Compound; Symmetry; System; Functional; Remark; Core-level Si 2p binding-energy shift (relative to Si on Ge's site at charge 0) [eV]
diamond-cubic Ge; Fd-3m; N on Ge's site next to Si on Ge's site, at the measured lattice, charge -1, atom: Si with 1 N at 1.77 Å and 3 Ge at 2.40 to 2.50 Å, part of the defect; PBEsol ΔSCF on r²SCAN geometries; "such values missed their lab check; one k-point can split like atoms by about 0.3 eV; the frozen core may make Si's shifts 10 to 20% too large"; 0.39